DFT results

Compound; Symmetry; Method; Volume [Å³/atom]
LaAs3O8; Cm; SevenNet-0 (machine-learned potential); 14